Calculated properties

## Y3In2N5 [Immm]
DFT-PBEsol results
remark: doubtful
harmonic average of the effective mass of holes over crystal directions: 0.473 mₑ